First-principles data

According to rVV10, Ga4Se3S (Pm) has an energy relative to the Cm ordering with 39% unlike pairs of 0.392 meV per atom.